With HSE06 + spin-orbit coupling, we obtain for GeSi$_2$As$_3$ (space group C2/m, no. 12) a undoped Seebeck coefficient with scattering by density of states (600 K) of -364 μV/K and a undoped Seebeck coefficient with scattering by density of states (900 K) of -87 μV/K.